{"compound": "the gas-phase dissociation WCpH2 → WH2 + Cp", "method": "CCSD(T)//ωB97X-D3(BJ)", "remark": "not checked against measurements; a ground state's spin is unsure", "BDE at 0 K [eV]": 4.30}
{"compound": "amorphous Al2O3 film surface with an areal OH density of 7.2/nm²", "system": "reaction PH2(tBu) → C4H10P* + H* (by P-H scission, with the H going to the surface's O; PH2(tBu) = (tert-butyl)phosphine), 1.11 nm² cell, gas at 10 Pa", "method": "transition-state theory on ωB97M-V//r2SCAN+rVV10", "remark": "r2SCAN+rVV10 missed its lab check on sticking probabilities; a lower path may exist; one patch of a glass that a learned potential made; the slab has a lower form", "activation energy for reaction out of the adsorbed state from the Arrhenius equation at 250 °C [eV]": 1.83, "log10 of the rate constant from the adsorbed state in s⁻¹ at 250 °C": -4.5, "log10 kr (reverse reaction, kr in s⁻¹) at 250 °C": 7.2, "log10 of the site-normalized forward reaction rate in s⁻¹ at 250 °C, treating the reaction as irreversible": -9.3}
{"compound": "HNMe2 adsorbed on aminated monoclinic HfO2(001), with 3.8 bridging NH2 and 3.8 bridging OH per nm²", "system": "coverage 0.95 per nm², intact", "method": "HSE06-D3//r2SCAN+rVV10", "remark": "not checked against measurements; the surface is metastable, as it has a lower form", "Ead (negative values indicate attraction to the surface) [eV]": -0.87}
{"compound": "hexagonal boron nitride", "system": "As-for-N substitution (As(N))", "method": "DFT-HSE06", "closest arsenic–boron distance, charge state +1 [angstrom]": 1.91, "off-center distance of the As dopant, charge state +1 [angstrom]": 1.10, "closest arsenic–boron distance, charge state 0 [angstrom]": 1.90, "off-center distance of the As dopant, charge state 0 [angstrom]": 1.05, "closest arsenic–boron distance, charge state -1 [angstrom]": 1.92, "off-center distance of the As dopant, charge state -1 [angstrom]": 1.19}
{"compound": "the aqueous equilibrium [Cu(H2O)6]²⁺ + C3H3N2⁻ ⇌ [Cu(C3H4N2)(OH)(H2O)3]⁺ + 2 H2O", "system": "ligand, in any protonation state: pyrazole", "method": "LC-ωPBE-D3(BJ)/SMD//B3LYP-D4 with no outer waters", "remark": "the same calculation in ωB97M-V/SMD missed its lab check; the method's mean absolute error on like measurements is 8.8 log units", "log10 of the association constant at 25 °C": 22.3}
{"compound": "gas-phase reaction TaBr4 → TaBr3 + Br", "method": "ωB97M(2)//PBE0-D3(BJ)", "remark": "a ground state's spin is unsure", "bond strength as the dissociation enthalpy at T = 298 K [kJ/mol]": 372.5}
{"compound": "gas-phase reaction GaMe2(OEt) → GaMe(OEt) + Me", "method": "a collision-limit estimate on ωB97M-V//PBE0-D3(BJ)", "remark": "not checked against measurements", "log10 of an upper bound on the high-pressure rate constant in s⁻¹ at 200 °C": -16.2, "log10 of an upper bound on the high-pressure rate constant in s⁻¹ at 300 °C": -10.1, "log10 of an upper bound on the high-pressure rate constant in s⁻¹ at 400 °C": -5.9}
{"compound": "Ga2O3 (amorphous)", "system": "O atom (bonded to 4 Ga; 2.96 Å from the defect) at an O vacancy holding one H (charge -1; as H on metal; the missing O was bonded to 3 Ga; nearest metals Ga at 1.6 Å, Ga at 1.6 Å, Ga at 2.1 Å, Ga at 3.3 Å and Ga at 3.4 Å)", "method": "DFT-r2SCAN", "remark": "not checked against measurements; a learned potential made the glass; metals trap two of the electrons, and in HSE06 such forms are almost never as stable as charge +1; without the cell's charged background, about 0.2 eV higher per unit of positive charge; with the core hole its sign may differ", "O 1s binding energy shift in the initial-state approximation, relative to the O mean in the pristine film [eV]": -0.20, "O 1s binding energy shift in the initial-state approximation, relative to the same atom without the defect [eV]": -0.22}
{"compound": "amorphous hydrogenated silicon carbonitride (a-SiCN:H) containing 21 at.% hydrogen (Si46N32C26H28 model)", "system": "one CH4 molecule, at one cell's lowest site, centred 2.19 Å from the nearest atom of the undisturbed glass, closest contact H to H 2.01 Å, at rest", "method": "r2SCAN+rVV10", "remark": "the glass is a bond-switching model; for the intact gas, which may also react with the glass", "rigid-host harmonic frequency ω of guest mode 7 (in descending order of frequency) [cm-1]": 1320, "rigid-host harmonic frequency ω of guest mode 8 (in descending order of frequency) [cm-1]": 1320, "rigid-host harmonic frequency ω of guest mode 9 (in descending order of frequency) [cm-1]": 1310, "rigid-host harmonic frequency ω of guest mode 10 (in descending order of frequency) [cm-1]": 310, "rigid-host harmonic frequency ω of guest mode 11 (in descending order of frequency) [cm-1]": 240, "rigid-host harmonic frequency ω of guest mode 12 (in descending order of frequency) [cm-1]": 190}
{"compound": "the transition state for diffusion of C into the Rh(100) surface", "system": "1.7 C atoms/nm², between its most stable site on the surface and that up to 2.15 Å deep", "method": "rev-vdW-DF2", "largest host-lattice atomic displacement u_max [angstrom]": 0.95, "host deformation energy [eV]": 1.49}
{"compound": "gas-phase ion-pair formation e⁻ + GaMe2(CH2Ph) → GaMe2⁺ + CH2Ph⁻ + e⁻", "method": "r2SCAN-D4//ωB97X-D3(BJ)", "remark": "not checked against measurements", "reaction threshold energy from thermochemistry at 0 K [eV]": 7.70}
{"compound": "two-atom system of uncharged Li and C in free space", "system": "lowest electronic state found, head-on collision, by centre-of-mass energy", "method": "scalar-relativistic MP2", "remark": "not checked against measurements", "r_min at 1 eV [angstrom]": 1.272, "r_min at 3 eV [angstrom]": 1.177, "r_min at 10 eV [angstrom]": 0.926, "r_min at 30 eV [angstrom]": 0.641, "r_min at 100 eV [angstrom]": 0.4194, "r_min at 300 eV [angstrom]": 0.2665}
{"compound": "gaseous NbFCl3", "system": "name: trichlorofluoroniobium", "method": "ωB97M-V without VV10//ωB97X-D3(BJ)", "permanent dipole moment [D]": 0.66}
{"compound": "amorphous Si3N4 surface with 4.3 NH2 nm⁻² and 4.3 NH nm⁻²", "system": "tetrakis(ethylmethylamido)hafnium adsorbed on a full inhibitor layer of acetic acid (bound by AcOH + NH2* → C2H3O2* + NH3; 4.3 per nm²), less one molecule per cell,, 1.16 nm² cell", "method": "transition-state theory on rev-vdW-DF2//r2SCAN+rVV10", "remark": "not checked against measurements; crowded by its periodic images; one patch of a glass that a learned potential made; the slab has a lower form; with estimated vibrations", "activation energy of non-dissociative desorption at 250 °C (Arrhenius) [eV]": 0.97, "common logarithm of k_des in s⁻¹ for the molecularly adsorbed species leaving intact at 150 °C": 10.7, "common logarithm of k_des in s⁻¹ for the molecularly adsorbed species leaving intact at 250 °C": 12.9}
{"compound": "ruthenium (Ru)", "space_group": "P6_3/mmc", "system": "substitutional Ti dopant (Ti(Ru))", "method": "RPBE on r2SCAN geometries", "remark": "not checked against measurements", "dissolution energy of Ti, referenced to bulk Ti [eV]": -1.04}
{"compound": "wurtzite AlN with Be on 8.33% of the cation sites and O on 8.33% of the anion sites", "system": "stress-free, one quasi-random Al44Be4N44O4 cell", "method": "DFT-HSE06", "remark": "the same calculation in r2SCAN+rVV10 missed its lab check", "ε∞,⊥": 4.02, "ε∞ (E ∥ c)": 4.18}
{"compound": "solid Mo(C4H7)(C5H5)(CO)2 (C4H7 has SMILES C=C([CH2-])C)", "system": "molecular crystal, space group P21/c, 4 formula units per primitive cell, hypothetical packing copied from the Cr analogue", "method": "rev-vdW-DF2", "mean bond length ⟨d(Mo–C)⟩ [angstrom]": 2.263, "closest intermolecular O···H contact [angstrom]": 2.33, "closest intermolecular C···H contact [angstrom]": 2.64, "minimum intermolecular C–C distance [angstrom]": 3.41}
{"compound": "CoSi2", "space_group": "Fm-3m", "system": "Mg migration by the vacancy mechanism, on Si's site, paired with a vacancy of Si", "method": "PBEsol on r2SCAN geometries", "remark": "not checked against measurements; an upper bound; activation energies built on it missed their lab check", "3D migration barrier [eV]": 1.93, "maximum saddle-point energy of the dopant-moving jumps, with the lowest dopant–vacancy pair as zero [eV]": 0.61}
{"compound": "α-AlF3(01-12) + 1 AlF3", "system": "reaction Al(CH3)* + 2 F* → AlF2(CH3)(g) at the added Al atom (originally bonded to 5 F), 1.92 nm² cell", "method": "r2SCAN+rVV10", "remark": "not checked against measurements", "energy required for desorption of the etch product [eV]": 3.41}
{"compound": "decomposition of surface-bound SiClN(CH3)2 to surface-bound N(CH3)2 and SiCl on silicon-terminated Mo3Si(110)", "method": "r2SCAN+rVV10//rev-vdW-DF2", "remark": "the same calculation in rev-vdW-DF2 missed its lab check", "transition-state energy relative to the adsorbed reactant [eV]": 0.69}
{"compound": "cobalt (Co)", "space_group": "P6_3/mmc", "system": "(0001) cleavage through a layer of substitutional Cd on Co sites, 4.78 Cd per nm² or 1 per 4 primitive cells of the plane, neutral cell, cut between atomic planes 1.98 Å apart", "method": "DFT-PBEsol", "remark": "this method missed its lab check", "segregation energy per Cd atom from the bulk to the relaxed fracture surface (negative for an embrittler) [eV]": -2.10, "relative change in relaxed work of separation with respect to the pure crystal [%]": -31.8}
{"compound": "second transition state in the aqueous cleavage of the Si-N bond of Si(NH2)2F-NHSiH3 (a cluster model of silicon nitride) by water", "system": "3 further explicit waters, in pure water, associative path; at this point: 3 H transfers", "method": "B3LYP-D4/C-PCM", "d(Si–N) for the bond to the leaving group [angstrom]": 1.746, "imaginary frequency (absolute value) [cm-1]": 549}
{"compound": "clean NiAl(110) surface", "system": "Cl atom (bonded to Zr, and to Al of the surface; one of 4 alike) of intact adsorbed ZrCl4, coverage 1.08 per nm²", "method": "RPBE ΔSCF on r2SCAN+rVV10 geometries", "remark": "its lab check passed, but had no case like this", "binding energy Eb of the chlorine 2p3/2 level with respect to the Fermi energy after calibration to one experimental line [eV]": 198.75}
{"compound": "AlF3 adsorbed on the Al-terminated Al3Ta(110) surface", "method": "RPBE//rev-vdW-DF2", "remark": "the same calculation in rev-vdW-DF2 missed its lab check", "adsorption energy, with more negative values meaning stronger binding [eV]": -1.81, "formation energy, ΔE_form, using solid Al, HF gas and H2 gas as references [eV]": -5.32}
{"compound": "gaseous CHFBrI", "system": "name: bromofluoroiodomethane", "method": "binary-encounter-Bethe (BEB) theory on Hartree-Fock orbitals with an ωB97M-V threshold", "remark": "not checked against measurements", "total electron-impact ionization cross section at 70 eV [Å²]": 11.4, "total electron-impact ionization cross section at 100 eV [Å²]": 10.9, "total electron-impact ionization cross section at 200 eV [Å²]": 8.48, "total electron-impact ionization cross section at 500 eV [Å²]": 4.91, "total electron-impact ionization cross section at 1000 eV [Å²]": 2.96}
{"compound": "a single Au adatom on bare NiSi(010), in the setting Pnma, whose b is the shortest axis", "method": "transition-state theory on RPBE with r2SCAN+rVV10's prefactor", "remark": "the same calculation in r2SCAN+rVV10 missed its lab check on barriers; the thin slab distorts; the surface is metastable, as it has a lower form", "per-path rate constant for hopping in the lowest-barrier direction at 25 °C [s⁻¹]": 2.4e+10, "per-path rate constant for hopping in the lowest-barrier direction at 100 °C [s⁻¹]": 5.5e+10}
{"compound": "attack of HCl(aq) that breaks the Si–N bond of SiF3-NHSiH3 (a cluster representing silicon nitride)", "system": "3 further explicit waters, etchant at 1 mol/L, its parts already together, associative path", "method": "r2SCAN-D4/SMD//B3LYP-D4", "remark": "this method missed its lab check", "ΔGRC relative to isolated reactants (T = 25 °C) [kJ/mol]": 22.2, "relative Gibbs energy of TS1 (Si-O formation, 25 °C, separated reactants taken as zero) [kJ/mol]": 35.8, "Gibbs free energy at 25 °C of adduct intermediate Int1 referenced to the infinitely separated reactants [kJ/mol]": 30.0, "ΔG(separated reactants → TS2) at 25 °C with 2 H transfers in TS2 [kJ/mol]": 31.1, "Gibbs free energy of the second intermediate (adduct) relative to the separated reactants at 25 °C [kJ/mol]": -11.0, "Gibbs energy of the third transition state relative to the separated reactants (Si-Cl forms and Si-N breaks, 25 °C) [kJ/mol]": 42.5}
{"compound": "the gas-phase dissociative electron attachment e⁻ + nPrNH2 → CH3CH2CH2NH⁻ + H", "system": "parent molecule: propylamine", "method": "B2GP-PLYP-D3(BJ)//ωB97X-D3(BJ)", "remark": "not checked against measurements", "reaction threshold energy from thermochemistry at 0 K [eV]": 3.55}
{"compound": "rutile GeO2", "space_group": "P42/mnm", "system": "vacancy of O, in its lowest form at each charge", "method": "DFT-r2SCAN", "remark": "not checked against measurements", "minimum eigenvalue of the elastic dipole tensor P(q = +2), electron chemical potential at the VBM (positive for a defect that expands the host) [eV]": -4.5, "intermediate principal value of the force dipole tensor (elastic dipole, positive for dilation of the crystal) in the +2 charge state, EF at the valence band top [eV]": 7.2, "largest elastic dipole eigenvalue at charge +2, Fermi energy at the valence-band maximum (positive if the lattice expands) [eV]": 13.3}
{"compound": "gas-phase reaction BiMe2(NMe2) → BiMe2 + NMe2", "method": "a collision-limit estimate on r2SCAN-D4//PBE0-D3(BJ)", "remark": "not checked against measurements", "log10 of an upper bound on the high-pressure rate constant in s⁻¹ at 200 °C": 1.5, "log10 of an upper bound on the high-pressure rate constant in s⁻¹ at 300 °C": 4.5, "log10 of an upper bound on the high-pressure rate constant in s⁻¹ at 400 °C": 6.7}
{"compound": "aqueous cleavage of the Si-O bond of Si(OCH3)2(CH2OC(O)(C(CH3)(=CH2)))-OCH3 by OH⁻", "system": "3 further explicit waters, etchant at 1 mol/L, associative path", "method": "ωB97M-V/C-PCM//B3LYP-D4", "remark": "this method missed its lab check", "ΔGRC relative to isolated reactants (T = 25 °C) [kJ/mol]": 35.5, "relative Gibbs energy of TS1 (Si-O formation, 25 °C, separated reactants taken as zero) [kJ/mol]": 56.0, "free energy ΔG of the reaction intermediate referenced to infinitely separated reactants (adduct, 25 °C) [kJ/mol]": 8.9, "G_rel of the second TS (Si–O bond rupture with 2 H transfers, 25 °C, isolated reactants = 0) [kJ/mol]": 33.9, "Gibbs free energy change from the separated reactants to the product complex at 25 °C [kJ/mol]": -16.6}
{"compound": "rock salt AlN with Mg on 4.17% of the cation sites and Zr on 4.17% of the cation sites", "system": "stress-free, one quasi-random Al44Mg2Zr2N48 cell", "method": "r2SCAN+rVV10", "mean Bader net atomic charge on aluminum [e]": 2.54, "mean Bader net atomic charge on zirconium [e]": 2.38, "mean Bader net atomic charge on magnesium [e]": 1.71, "mean Bader net atomic charge on nitrogen [e]": -2.50}